1. wurtzite AlN (P63mc), Li on Al's site next to Sc on Al's site, charge -1, spin 1/2, about Cs symmetry, nucleus: N with 2 Al at 1.85 Å, 1 Sc at 2.05 Å and 1 Li at 2.29 Å, with the most spin: PBEsol on HSE06 geometries ¹⁴N Fermi contact hyperfine constant 13.3 MHz, nitrogen-14 anisotropic hyperfine parameter (A∥ − a)/2 23.1 MHz, e²Qq/h (¹⁴N) 4.11 MHz, ∫(ρ↑ − ρ↓) dV over the atom's Voronoi cell 0.506 electrons
2. h-BN, oxygen-oxygen pair (O_N–O_N), at the measured lattice, charge +1, spin 1/2, about Cs symmetry, nucleus: N with 3 B at 1.43 to 1.48 Å, 2.9 Å from the atom with the most spin: r2SCAN on HSE06 geometries (remark: in a test radical the isotropic part was over 25% off the all-electron value) ¹⁴N Fermi contact hyperfine constant 1.27 MHz, nitrogen-14 anisotropic hyperfine parameter (A∥ − a)/2 0.22 MHz
3. GaN, scandium-nitrogen pair (Sc_Ga–N_i), charge +2, spin 1/2, about Cs symmetry, nucleus: N with 1 N at 1.18 Å, 1 Ga at 2.04 Å and 1 Sc at 2.37 Å, part of the defect and with the most spin, mean of 2 alike: HSE06 hybrid DFT ¹⁴N Fermi contact hyperfine constant 12.3 MHz, nitrogen-14 anisotropic hyperfine parameter (A∥ − a)/2 21.8 MHz, e²Qq/h (¹⁴N) 4.87 MHz, η_Q 0.24, ∫(ρ↑ − ρ↓) dV over the atom's Voronoi cell 0.380 electrons, s-orbital spin population in the atom's PAW sphere 0.008 electrons